With hybrid DFT (HSE06), we obtain for P_Si at the Pt₂Si(001)/Si(001) interface (incorporated dose: 1.69x10^14 at/cm2) (remark: the contact is strongly strained; an idealized interface; the same calculation in r2SCAN failed its lab check) an interfacial segregation energy (Si bulk reference) of -0.28 eV, a segregation energy E_seg from the Pt₂Si interior of -0.97 eV and a partitioning energy (bulk Pt₂Si minus bulk Si) of 0.69 eV.
With DFT (r2SCAN), we obtain for Co alloyed with Y (T = 450 K) a grain boundary segregation free energy of -2.445 eV, an E_seg,min of -2.941 eV and a solute-induced volume change ΔV per solute atom of 13.940 Å³.